Simulation summary

With vdW-DF-cx, we obtain for GeSiC2 (P-6m2) (-0.5% uniaxial strain along [0001]) a reciprocal of the direction-averaged inverse hole effective mass of 0.475 m0.
With r²SCAN, we obtain for ScGaO3 (R32) (using the ScAlO3 cell parameters) (remark: doubtful) a reciprocal of the direction-averaged inverse hole effective mass of 2.409 m0.
Calculations on ScIn3Ga2P6 (Cm) with GGA-PBEsol yield a reciprocal of the direction-averaged inverse hole effective mass of 0.262 m0.
Calculations on HgZn7S6Se2 (Cm) with GGA-PBE yield a reciprocal of the direction-averaged inverse hole effective mass of 0.367 m0.
Calculations on AgSeVO5 (Pbcm) ((100) in-plane biaxial strain of +1.5%, no out-of-plane cell relaxation) with GGA-PBEsol yield a reciprocal of the direction-averaged inverse hole effective mass of 3.343 m0, a total energy per atom referenced to zero strain of 3.209 meV atom⁻¹ and an average in-plane normal stress (+ tensile, − compressive) of 2.913 GPa.
With GGA-PBEsol, we obtain for In2GaP3 (Imm2) a reciprocal of the direction-averaged inverse hole effective mass of 0.144 m0.
Calculations on AgCuBr2 (P3m1) (+1% (0001) biaxial strain) with GGA-PBE yield a reciprocal of the direction-averaged inverse hole effective mass of 0.544 m0, a total energy per atom referenced to zero strain of 0.612 meV atom⁻¹ and an average in-plane normal stress (+ tensile, − compressive) of 0.386 GPa.
Calculations on zinc-blende GaP (F-43m) (+1% uniaxial strain along [110]) with PBE+D3 yield a reciprocal of the direction-averaged inverse hole effective mass of 0.214 m0, a total energy per atom referenced to zero strain of 0.801 meV atom⁻¹ and a uniaxial stress σ (positive in tension) of 1.306 GPa. In experiments on unstrained GaP (zincblende, F-43m), the hole mass is 0.5 m_e (300 K).
With GGA-PBE, we obtain for Na2TaNbO6 (R3) ((0001) in-plane biaxial strain of +2%, no out-of-plane cell relaxation) (remark: doubtful) a reciprocal of the direction-averaged inverse hole effective mass of 2.999 m0.
With GGA-PBE, we obtain for trirutile-type MgTa2O6 (ε_[001] = -1.6%, uniaxial) a reciprocal of the direction-averaged inverse hole effective mass of 1.956 m0.
With r²SCAN, we obtain for YScGaN3 (P3m1) a reciprocal of the direction-averaged inverse hole effective mass of 0.658 m0, a G_Hill of 82.45 GPa, a modulus of elasticity (Hill average) of 217.0 GPa, an elastic stiffness coefficient c11 of 354.9 GPa and an elastic stiffness coefficient c12 of 141.0 GPa.
With GLLB-SC, we obtain for Zr3SiO8 (P-43m) (remark: doubtful) a reciprocal of the direction-averaged inverse hole effective mass of 2.888 m0.
With r²SCAN, we obtain for InAlSb2 (P3m1) (ε_[11-20] = +2%, uniaxial) a reciprocal of the direction-averaged inverse hole effective mass of 0.133 m0, a total energy per atom referenced to zero strain of 2.810 meV atom⁻¹ and a uniaxial stress σ (positive in tension) of 1.384 GPa.
With LDA, we obtain for La3ScO6 (Cm) a reciprocal of the direction-averaged inverse hole effective mass of 2.141 m0.
Calculations on CdH2O2 (P-3m1) with r²SCAN+rVV10 yield a reciprocal of the direction-averaged inverse hole effective mass of 1.137 m0.
With PBE+D3(BJ), we obtain for In3GaSe3S (P3m1) (-2.4% biaxial strain in the (0001) plane, other dimensions held) a reciprocal of the direction-averaged inverse hole effective mass of 0.220 m0, a total energy per atom referenced to zero strain of 11.03 meV atom⁻¹ and an average in-plane normal stress (+ tensile, − compressive) of -2.608 GPa.